DFT results

platinum ditelluride, two-dimensional crystal, uniaxially strained by +1.5% along a shortest lattice vector by r²SCAN (remark: doubtful) -> effective mass of electrons 0.39 m₀
ordered LuTa0.5Nb0.5O4 (P2), biaxially strained by +2.4% in the (010) plane, cell otherwise fixed by PBE (remark: doubtful) -> effective mass of electrons 2.62 m₀
thortveitite-type magnesium pyrophosphate, biaxially strained by +1.6% in the (001) plane, cell otherwise fixed by PBEsol -> effective mass of electrons 0.45 m₀
HfSnS4 (P3m1), (0001) biaxial strain, ε = -2% by PBE -> effective mass of electrons 0.49 m₀
ordered InSe0.5S0.5, two-dimensional crystal, +0.5% equibiaxial in-plane strain by optB88-vdW -> effective mass of electrons 0.21 m₀
ordered Zr0.75Ti0.25Se2 (Amm2) by LDA -> effective mass of electrons 1.14 m₀
LiInHf2O6 (Pmm2), P = 3 GPa by PBEsol -> effective mass of electrons 0.52 m₀
α-alumina by PBEsol -> effective mass of electrons 0.38 m₀
bronze-phase titanium dioxide, biaxially strained by +3% in the (001) plane, cell otherwise fixed by GFN1-xTB (tight binding) (remark: doubtful) -> effective mass of electrons 2.88 m₀ [measured: unstrained TiO2 (anatase, I41/amd): electron mass 1 m_e (approximate)]
CuPt-ordered InAlP2 (R3m) by PBEsol -> effective mass of electrons 0.32 m₀
Ba2ZrSnO6 (Fm-3m), lattice parameters set to Ba2TiSnO6 values by WC (remark: doubtful) -> effective mass of electrons 1.03 m₀
ilmenite-type MgSnO3 (R-3) by WC -> effective mass of electrons 0.27 m₀